{"compound": "Mg3Y3PdCuGa", "space_group": "P3", "system": "neutral Ga(Mg), 27-atom host supercell, chemical potentials taken from the elemental phases", "method": "GGA-PBEsol", "formation energy E_f [eV]": -0.8}